DFT results

Within r2SCAN+U+rVV10, PbTi₃(P₂O₇)₄ (space group No. 146) is found to have a formation energy from the elements of -2.52 eV per atom.
ZrNb₃N₅ (space group No. 8) was studied in r2SCAN, where its density equals 6.93 g/cm3, its energy relative to the most stable decomposition products equals 48 meV/atom, its E_coh equals 6.80 eV per atom and its electronic density of states at the Fermi level N(E_F) equals 0.16 per eV per atom.
Within r2SCAN, CsSnP (space group No. 186) is found to have a formation energy from the elements of -0.42 eV per atom.
Within r2SCAN, Hf5ZrC6 (space group C2/m) is found to have a B_0 of 243 GPa.
Within SCAN, Pb2GeO6 (space group Pbcn) is found to have a density of 8.72 g/cm3 and an electronic density of states at the Fermi level N(E_F) of 0.01 per eV per atom.
Rh₂NbAl (space group No. 225) was studied in r2SCAN, where its formation energy from the elements equals -0.70 eV per atom.
A neutral Li-site vacancy in LiPt (space group No. 166) was studied in r2SCAN, where its vacancy-induced Δμ_tot equals 0.00 μ_B.
A (101) slab of CdZn₂BeTe₄ (space group No. 111) was studied in r2SCAN+rVV10, where its specific surface energy equals 0.42 J m-2.
Within r2SCAN+rVV10, Ga₆AlAs₄Te₄ (space group No. 216) is found to have a formation energy from the elements of -0.37 eV per atom.
Within r2SCAN, Eu₃Ag₂ (space group No. 148) is found to have a total magnetic moment per atom of 4.49 μB per atom.
Zr5PbB8Bi (space group P3m1) was studied in r2SCAN+rVV10, where its theoretical band gap equals 0.00 eV.
B₂CS (space group No. 122) was studied in r2SCAN, where its cell volume per atom equals 8.8 Å3/atom.